Computed values

With ωB97M-V/SMD//B3LYP-D4, we obtain for the third intermediate in the aqueous cleavage of the Si-N bond of Si(NH2)F2-N(SiH3)2 (a cluster model of silicon nitride) by HF2⁻ (3 further explicit waters, etchant at 1 mol/L, associative path; at this point: adduct) a Wiberg bond index (WBI) for the Si-N bond to the departing group of 0.59, a partial charge on the central Si from IAO population analysis of 1.90 e, a net atomic charge of the leaving N from IAO population analysis of -1.34 e and a Wiberg bond index of the newly formed Si–O bond of 0.48.
With ωB97M-V/SMD//B3LYP-D4, we obtain for the second transition state in the aqueous cleavage of the Si-N bond of Si(OSiH3)2(OH)-NHSiH3 (a cluster model of silicon oxynitride) by H3PO4 (3 further explicit waters, etchant at 1 mol/L, associative path; at this point: Si-N breaks) a Wiberg bond index (WBI) for the Si-N bond to the departing group of 0.19, a partial charge on the central Si from IAO population analysis of 1.90 e and a net atomic charge of the leaving N from IAO population analysis of -0.98 e.
Calculations on the second transition state in the aqueous cleavage of the Si-N bond of SiF2-NH in the ring SiF2NH(SiH2NH)2 (a cluster model of silicon nitride) by HF with H3O⁺ (3 further explicit waters, etchant at 1 mol/L, its parts already together, associative path; at this point: 2 H transfers) with ωB97M-V/SMD//B3LYP-D4 yield a Wiberg bond index (WBI) for the Si-N bond to the departing group of 0.59, a partial charge on the central Si from IAO population analysis of 1.95 e and a net atomic charge of the leaving N from IAO population analysis of -1.08 e.
Calculations on the fifth transition state in the aqueous cleavage of the Si-N bond of SiH(NH2)2-NHSiH3 (a cluster model of hydrogen-rich nitride or polysilazane) by H3PO4 (3 further explicit waters, etchant at 1 mol/L, associative path; at this point: Si-N breaks) with ωB97M-V/SMD//B3LYP-D4 yield a Wiberg bond index (WBI) for the Si-N bond to the departing group of 0.15, a partial charge on the central Si from IAO population analysis of 1.54 e and a net atomic charge of the leaving N from IAO population analysis of -0.99 e.
With ωB97M-V/SMD//B3LYP-D4, we obtain for the third intermediate in the aqueous cleavage of the Si-N bond of Si(NH2)(OH)2-N(SiH3)2 (a cluster model of silicon nitride) by OH⁻ (3 further explicit waters, etchant at 1 mol/L, associative path; at this point: adduct) a Wiberg bond index (WBI) for the Si-N bond to the departing group of 0.58, a partial charge on the central Si from IAO population analysis of 1.78 e and a net atomic charge of the leaving N from IAO population analysis of -1.33 e.
Calculations on the transition state of the second step of aqueous silicon–nitrogen bond cleavage by HF in the silicon nitride model compound Si(NHSiH₃)(NH₂)₂–NH₂ (3 further explicit waters, etchant at 1 mol/L, associative path; at this point: Si-N breaks) with ωB97M-V/SMD//B3LYP-D4 yield a Wiberg bond index (WBI) for the Si-N bond to the departing group of 0.08, a partial charge on the central Si from IAO population analysis of 1.84 e and a net atomic charge of the leaving N from IAO population analysis of -0.86 e.
Calculations on the fifth transition state in the aqueous cleavage of the Si-N bond of Si(NHSiH3)2(OH)-NHSiH3 (a cluster model of silicon nitride) by water (helped by H3PO4) (3 further explicit waters, etchant at 1 mol/L, associative path; at this point: Si-O breaks) with ωB97M-V/SMD//B3LYP-D4 (remark: the vibrations don't confirm a saddle) yield a Wiberg bond index (WBI) for the Si-N bond to the departing group of 0.46, a partial charge on the central Si from IAO population analysis of 1.76 e and a net atomic charge of the leaving N from IAO population analysis of -0.92 e.
With ωB97M-V/SMD//B3LYP-D4, we obtain for the third transition state for Si–N bond breaking in silicon nitride wet etching by aqueous HF (cluster model Si(OH)₃-NHSiF₃) (3 further explicit waters, etchant at 1 mol/L, associative path; at this point: Si-N breaks) a Wiberg bond index (WBI) for the Si-N bond to the departing group of 0.23, a partial charge on the central Si from IAO population analysis of 1.94 e and a net atomic charge of the leaving N from IAO population analysis of -1.02 e.
Calculations on the first transition state in the aqueous cleavage of the Si-N bond of Si(NH2)3-NHSiH3 (a cluster model of silicon nitride) by water (helped by F⁻) (3 further explicit waters, etchant at 1 mol/L, associative path; at this point: Si-O forms and 2 H transfers) with ωB97M-V/SMD//B3LYP-D4 yield a Wiberg bond index (WBI) for the Si-N bond to the departing group of 0.73, a partial charge on the central Si from IAO population analysis of 1.70 e, a net atomic charge of the leaving N from IAO population analysis of -1.18 e and a Si-O Wiberg bond order (forming bond) of 0.44.
With ωB97M-V/SMD//B3LYP-D4, we obtain for the second transition state in the aqueous cleavage of the Si-N bond of Si(NH2)3-N(SiH3)2 (a cluster model of silicon nitride) by OH⁻ with N(CH3)4⁺ (3 further explicit waters, etchant at 1 mol/L, its parts already together, associative path; at this point: Si-N breaks and H transfer) a Wiberg bond index (WBI) for the Si-N bond to the departing group of 0.21, a partial charge on the central Si from IAO population analysis of 1.73 e and a net atomic charge of the leaving N from IAO population analysis of -1.37 e.
Calculations on the first TS of Si-N bond scission by H₃PO₄ in aqueous solution (Si(NH₂)₂F-NHSiH₃ cluster model of silicon nitride) (6 further explicit waters, etchant at 1 mol/L, associative path; at this point: Si-O forms) with ωB97M-V/SMD//B3LYP-D4 yield a Wiberg bond index (WBI) for the Si-N bond to the departing group of 0.83, a partial charge on the central Si from IAO population analysis of 1.89 e, a net atomic charge of the leaving N from IAO population analysis of -1.20 e and a Si-O Wiberg bond order (forming bond) of 0.05.
With ωB97M-V/SMD//B3LYP-D4, we obtain for the second intermediate in the aqueous cleavage of the Si-N bond of Si(NH2)2-NH in the ring Si(NH2)2NH(SiH2NH)2 (a cluster model of silicon nitride) by HF with H3O⁺ (3 further explicit waters, etchant at 1 mol/L, its parts already together, associative path; at this point: adduct) a Wiberg bond index (WBI) for the Si-N bond to the departing group of 0.66, a partial charge on the central Si from IAO population analysis of 1.76 e and a net atomic charge of the leaving N from IAO population analysis of -1.20 e.
With ωB97M-V/SMD//B3LYP-D4, we obtain for intermediate IM1 of aqueous-phase Si-N bond hydrolysis facilitated by H₃PO₄ in the Si3N4 model cluster Si(OH)₂F-NHSiH₃ (3 further explicit waters, etchant at 1 mol/L, associative path; at this point: adduct) a Wiberg bond index (WBI) for the Si-N bond to the departing group of 0.78, a partial charge on the central Si from IAO population analysis of 1.87 e and a net atomic charge of the leaving N from IAO population analysis of -1.19 e.
Calculations on intermediate IM1 of aqueous-phase Si-N bond hydrolysis facilitated by NH₃ in the Si3N4 model cluster Si(NH₂)₃-NH₂ (3 further explicit waters, etchant at 1 mol/L, associative path; at this point: adduct) with ωB97M-V/SMD//B3LYP-D4 yield a Wiberg bond index (WBI) for the Si-N bond to the departing group of 0.57, a partial charge on the central Si from IAO population analysis of 1.69 e, a net atomic charge of the leaving N from IAO population analysis of -0.98 e and a Wiberg bond index of the newly formed Si–O bond of 0.48.
Calculations on the fourth transition state in the aqueous cleavage of the Si-N bond of Si(NHSiH3)(OSiH3)(OH)-NHSiH3 (a cluster model of silicon oxynitride) by acid hydrolysis with H3O⁺ (3 further explicit waters, etchant at 1 mol/L, associative path; at this point: Si-N breaks) with ωB97M-V/SMD//B3LYP-D4 yield a Wiberg bond index (WBI) for the Si-N bond to the departing group of 0.15, a partial charge on the central Si from IAO population analysis of 1.88 e and a net atomic charge of the leaving N from IAO population analysis of -0.99 e.
With ωB97M-V/SMD//B3LYP-D4, we obtain for the first intermediate in the aqueous cleavage of the Si-N bond of Si(NH2)3-NHSi(CH3)3 (a cluster model of SiCN) by water (3 further explicit waters, in pure water, associative path; at this point: adduct) a Wiberg bond index (WBI) for the Si-N bond to the departing group of 0.76, a partial charge on the central Si from IAO population analysis of 1.71 e, a net atomic charge of the leaving N from IAO population analysis of -1.16 e and a Wiberg bond index of the newly formed Si–O bond of 0.57.
With ωB97M-V/SMD//B3LYP-D4, we obtain for the first TS of Si-N bond scission by H₂SO₄ in aqueous solution (Si(NH₂)₂(OH)-NHSiH₃ cluster model of silicon nitride) (3 further explicit waters, etchant at 1 mol/L, its parts already together, associative path; at this point: Si-O forms and H transfer) a Wiberg bond index (WBI) for the Si-N bond to the departing group of 0.85, a partial charge on the central Si from IAO population analysis of 1.80 e, a net atomic charge of the leaving N from IAO population analysis of -1.19 e and a Si-O Wiberg bond order (forming bond) of 0.10.
With ωB97M-V/SMD//B3LYP-D4, we obtain for the intermediate in the aqueous cleavage of the Si-N bond of Si(OH)-NH at a corner of the cage Si4(NH)6, whose other corners bear H (a cluster model of silicon nitride) by HF (3 further explicit waters, etchant at 1 mol/L, associative path; at this point: adduct) a Wiberg bond index (WBI) for the Si-N bond to the departing group of 0.37, a partial charge on the central Si from IAO population analysis of 1.80 e, a net atomic charge of the leaving N from IAO population analysis of -0.95 e and a Wiberg bond index of the newly formed Si–F bond of 0.50.
Calculations on the first TS of Si-N bond scission by HF in aqueous solution (Si(NHSiH₃)₃-NH₂ cluster model of silicon nitride) (3 further explicit waters, etchant at 1 mol/L, associative path; at this point: Si-F forms) with ωB97M-V/SMD//B3LYP-D4 yield a Wiberg bond index (WBI) for the Si-N bond to the departing group of 0.55, a partial charge on the central Si from IAO population analysis of 1.75 e, a net atomic charge of the leaving N from IAO population analysis of -0.78 e and a Si-F Wiberg bond order (forming bond) of 0.16.
With ωB97M-V/SMD//B3LYP-D4, we obtain for the second intermediate for Si-N bond breaking in silicon nitride wet etching (cluster model Si(NHSiH₃)₂(OH)-NHSiH₃, aqueous, H2O attack assisted by H₂SO₄) (3 further explicit waters, etchant at 1 mol/L, its parts already together, associative path; at this point: adduct) a Wiberg bond index (WBI) for the Si-N bond to the departing group of 0.45, a partial charge on the central Si from IAO population analysis of 1.76 e and a net atomic charge of the leaving N from IAO population analysis of -0.93 e.
Calculations on the first transition state in the aqueous cleavage of the Si-N bond of Si(NHSiH3)3-NH2 (a cluster model of silicon nitride) by NH2OH (by its O) (3 further explicit waters, etchant at 1 mol/L, associative path; at this point: Si-O forms) with ωB97M-V/SMD//B3LYP-D4 yield a Wiberg bond index (WBI) for the Si-N bond to the departing group of 0.57, a partial charge on the central Si from IAO population analysis of 1.74 e, a net atomic charge of the leaving N from IAO population analysis of -0.80 e and a Si-O Wiberg bond order (forming bond) of 0.13.
Calculations on the second transition state in the aqueous cleavage of the Si-N bond of Si(OH)2-NH in the ring Si(OH)2NH(SiH2NH)2 (a cluster model of silicon nitride) by HF (3 further explicit waters, etchant at 1 mol/L, associative path; at this point: Si-N breaks) with ωB97M-V/SMD//B3LYP-D4 yield a Wiberg bond index (WBI) for the Si-N bond to the departing group of 0.20, a partial charge on the central Si from IAO population analysis of 1.89 e and a net atomic charge of the leaving N from IAO population analysis of -0.98 e.
Calculations on the third transition state in the aqueous cleavage of the Si-N bond of Si(SiH3)(NH2)2-NHSiH3 (a cluster model of silicon-rich nitride) by water (3 further explicit waters, in pure water, associative path; at this point: H transfer) with ωB97M-V/SMD//B3LYP-D4 yield a Wiberg bond index (WBI) for the Si-N bond to the departing group of 0.39, a partial charge on the central Si from IAO population analysis of 1.39 e and a net atomic charge of the leaving N from IAO population analysis of -0.95 e.
With ωB97M-V/SMD//B3LYP-D4, we obtain for the first transition state in the aqueous cleavage of the Si-N bond of Si(NH2)F2-NHSiH3 (a cluster model of silicon nitride) by HF with H3O⁺ (3 further explicit waters, etchant at 1 mol/L, its parts already together, associative path; at this point: Si-O forms and H transfer) a Wiberg bond index (WBI) for the Si-N bond to the departing group of 0.88, a partial charge on the central Si from IAO population analysis of 1.97 e, a net atomic charge of the leaving N from IAO population analysis of -1.19 e and a Si-O Wiberg bond order (forming bond) of 0.19.